First-principles data

Calculations on AgAlP2S6 [C2, No. 5] with r2SCAN+rVV10 yield a layer thickness between outermost atomic planes of 3.24 Å, a layer strain upon isolation from the bulk of 0.0 %, a bulk layer spacing d of 6.47 Å and a shortest interlayer contact of 3.69 Å.
Calculations on O5Te2Ti2Y2 [I4/mmm, No. 139] with r2SCAN+rVV10 yield a layer thickness between outermost atomic planes of 10.33 Å, a layer strain upon isolation from the bulk of 0.0 %, a bulk layer spacing d of 13.38 Å and a shortest interlayer contact of 4.09 Å.